First-principles data

Cd2Hg2ZnS5 (No. 119), -0.5% biaxial strain in the (001) plane by r2SCAN (remark: without LO-TO splitting) → highest Γ-point phonon frequency 297 1/cm
La3AlO (No. 221), +3.38% shear strain between [110] and [001] by r2SCAN (remark: without LO-TO splitting) → highest Γ-point phonon frequency 354 1/cm
BaFe2SbAs (I4mm) by r2SCAN (remark: doubtful: the cells may be in different spin or electronic states, so their differences needn't come from the stated change; without LO-TO splitting) → highest Γ-point phonon frequency 306 1/cm
NbWSe2Te2 (No. 156) by rVV10 (remark: without LO-TO splitting) → highest Γ-point phonon frequency 273 1/cm
MgCuP (F-43m) by PBEsol+D3(BJ) (remark: without LO-TO splitting) → highest Γ-point phonon frequency 360 1/cm
InAl2N3 (No. 156), +2.25% biaxial strain in the (10-10) plane, other dimensions held by PBEsol (remark: without LO-TO splitting) → highest Γ-point phonon frequency 771 1/cm
LaPdIn3 (I4mm) by PBEsol (remark: without LO-TO splitting) → highest Γ-point phonon frequency 209 1/cm
Ti2Si5C7 (No. 160) by HSE06 (remark: without LO-TO splitting) → highest Γ-point phonon frequency 922 1/cm
Rh2PtSn (No. 123) by HSE06 (remark: without LO-TO splitting) → highest Γ-point phonon frequency 224 1/cm
Zn3CdSSeTe2 (No. 8) by PBEsol (remark: without LO-TO splitting) → highest Γ-point phonon frequency 285 1/cm
GaAlP2 (No. 115), at 1.5 GPa by PBEsol (remark: without LO-TO splitting) → highest Γ-point phonon frequency 444 1/cm
Al5AsSb4 (No. 160), at 6 GPa by HSEsol (remark: without LO-TO splitting) → highest Γ-point phonon frequency 401 1/cm